Calculated properties

crystal & system & theory & remark & result \\
\hline
O-vacancy–2H complex near the interface of an orthorhombic Hf$_{0.5}$Zr$_{0.5}$O$_{2}$(100) layer on amorphous SiO$_{2}$ & 1.8 Å into the orthorhombic Hf0.5Zr0.5O2 from interface 1 & TASK & one site in one model; the same calculation in HSE06 missed its lab check & CTL (0/-1) relative to the o-Hf$_{0.5}$Zr$_{0.5}$O$_{2}$ VBM 4.87 eV; CTL (0/-2) relative to the o-Hf$_{0.5}$Zr$_{0.5}$O$_{2}$ VBM 4.95 eV; CTL (-1/-2) relative to the o-Hf$_{0.5}$Zr$_{0.5}$O$_{2}$ VBM 5.03 eV \\
O vacancy in the interfacial region of orthorhombic Hf$_{0.5}$Zr$_{0.5}$O$_{2}$(100) on amorphous Al$_{2}$O$_{3}$ & 5.1 Å into the amorphous Al2O3 from interface 2, at a site bonded to 3 Al & HSE & one site in one model; a metastable level; a lower structure may be missing; this method missed its lab check & CTL (+2/+1) relative to the o-Hf$_{0.5}$Zr$_{0.5}$O$_{2}$ VBM 3.42 eV; adiabatic (+2/+1) trap level below the orthorhombic Hf$_{0.5}$Zr$_{0.5}$O$_{2}$ conduction band 2.15 eV; +2/+1 CTL referenced to the VBM of amorphous Al$_{2}$O$_{3}$ 3.13 eV; depth of the (+2/+1) defect level below the conduction band edge of amorphous Al$_{2}$O$_{3}$ 2.31 eV \\